- SrAu4Ag in F-43m: WC calculated band-gap energy 0.00 eV
- Sc-Ag-Al compound Sc₄AgAl₃ in Pmmm, No. 47: SOGGA formation enthalpy -0.41 eV per atom
- Sc-Zr-Rh compound Sc₄ZrRh in P4/mmm, No. 123: DFT-PBEsol (remark: without LO-TO splitting) maximum zone-center phonon frequency (no LO-TO splitting) 248 cm-1
- Ga₃Sr₃Ge₂SbO₁₄ in P321, No. 150, +3% biaxial (0001) strain at constant perpendicular cell length: G0W0+BSE refractive index at λ = 589 nm from the Bethe–Salpeter equation 1.854
- Co-Mn-Fe compound Co₄MnFe₃ in Im3̄m, No. 229: r²SCAN+rVV10 (remark: doubtful) energy of mixing ΔE_mix (reference states: CoFe and CoMn, both in space group Pm3̄m) -33.64 meV per atom
- gold chromium selenide (AuCrSe₂) in R3m, No. 160: mTASK net spin moment 0.75 μB/atom
- ZrPtSSe3 in Pm: r²SCAN+D3(BJ) cell length a 5.958 Å, lattice constant b 3.703 Å, unit cell dimension c 6.104 Å, volumetric mass density 6.849 g cm⁻³, ⟨d_NN⟩ 2.499 Å, mean separation ⟨d⟩ between selenium and its 3 closest neighbors 2.631 Å
- Sc3RhZn2 in P4/mmm, on the lattice of Y3RhZn2: PET-OMat-S (machine-learned potential) (remark: without LO-TO splitting) maximum zone-center phonon frequency (no LO-TO splitting) 189 cm-1
- CaCs₂Cl₂I₂ in I4/mmm, No. 139: hybrid DFT (HSE06) calculated lowest direct band-gap energy E_dir 5.410 eV
- GaNaGeSeS₃ in P1, No. 1: DFT (r2SCAN) formation enthalpy -0.81 eV per atom
- SiO₂ in C2, No. 5: r²SCAN+D3(BJ)-ATM ε_∞ (isotropic average) 1.976, direction-averaged n(0) 1.406; vs observed: SiO2 (amorphous, fused quartz): refractive index 1.46 (visible); SiO2 (phase not stated): electronic permittivity 2.3 (from n squared)
- Y₄Ca₂SO₇ in R3m, No. 160, using the Ca₂In₄SO₇ cell parameters: evGW0@r²SCAN calculated lowest direct band-gap energy E_dir 5.679 eV